MEAM (force field) run on TiV2 intermetallic in I4/mmm, tetragonal (remark: doubtful: it relaxed to a cell whose proportions differ from the given one's by over 8%) finished: shear modulus (Hill average) = 91.89 GPa, Young's modulus (Hill average) = 230.8 GPa, elastic constant C11 = 307.3 GPa, elastic constant C12 = 39.42 GPa, elastic constant C13 = 115.2 GPa, elastic constant C33 = 267.8 GPa